DFT results

According to r²SCAN, orthorhombic Cd3 Hg1 S2 Se2 [Amm2] has a volume of 27.3 Å³/atom.

At the r²SCAN level, Mg2AlGa3Ge2N8 [Cm] shows a volume of 11.5 Å³/atom.

According to GGA-PBEsol, Tl3WO3F3 [R3] has a volume of 18.3 Å³/atom.

According to GGA-PBEsol, triclinic Cu1 O6 V2 [P1̄] has a volume of 12.6 Å³/atom.